thermal ALD of W on W(110) from WH2Cp2, then HCOOH, doses: 10 Pa for 2 s then 100 Pa for 10 s, with 5 s purges by a mean-field microkinetic model on rev-vdW-DF2 (worse than guessing on published processes) (remark: this model missed its lab check; the precursor already loosens a ligand as it lands; the model has no sink for the precursor's carbon, so any that stays limits growth; saturation is unsure, as dense layers rebuild the surface; no growth of W, with solid C favoured; that may be false, as this functional puts deposition too far uphill) => net W deposition per ALD cycle at 100 °C 0.00 atoms/nm², net W deposition per ALD cycle at 200 °C 0.00 atoms/nm², net W deposition per ALD cycle at 300 °C 0.00 atoms/nm², net W deposition per ALD cycle at 400 °C 0.00 atoms/nm²